LaVO3 in Pnma, (100) surface, 8.2 Å film; DFT (PBEsol) (remark: not the ground state); E_surf: 1.3 J m-2
PtPS in P2₁3, (001) face, 8.7 Å film; PET-MAD-S 1.6 (machine-learned potential); E_surf: 0.5 J m-2
MoTa in P4mm, (110) face, 6.8 Å film; HSE06 hybrid DFT (remark: doubtful: it includes the strain energy of another functional's geometry); E_surf: 3.2 J m-2
MnPbAg₂Cl₆ in R3̄, (112̄0) face, 13.3 Å film; PET-OMat-S (machine-learned potential); E_surf: 0.1 J m-2
FeZr₂Si₂ in C2/m, (010) face, 3.9 Å film; SG4; E_surf: 2.7 J m-2
Ti₆BP₂ in P6̄2m, (101̄0) face, 11.3 Å film; r2SCAN meta-GGA; E_surf: 2.4 J m-2
ZnSe in P4₂/mnm, (110) face, 12.1 Å film; r2SCAN meta-GGA (remark: doubtful: the cell's symmetry or starting geometry may have kept it from a lower structure); E_surf: 1.2 J m-2 [experiment: ZnSe (F-43m): surface energy 0.6 J/m² ((110) face, fracture energy, fracture experiments)]
FeCoNi2 in P-3m1, (11-20) surface, 7.4 Å film; HSE06 hybrid DFT (remark: doubtful: it includes the strain energy of another functional's geometry); E_surf: 1.4 J m-2
HfPbO₃ in R3̄, (101̄1) face, 13.9 Å film; DFT (PBEsol); E_surf: 0.9 J m-2
GeO₂ in Pna2₁, (010) face, 10.8 Å film; BEEF-vdW (remark: doubtful: it includes the strain energy of another functional's geometry); E_surf: 1.3 J m-2
YBa₂S₃ in P3̄m1, (112̄0) face, 12.5 Å film; HISS (remark: doubtful: it includes the strain energy of another functional's geometry); E_surf: 0.8 J m-2
Nb8Mo in I4/mmm, (110) surface, 13.8 Å film; DFT (PBEsol); E_surf: 2.4 J m-2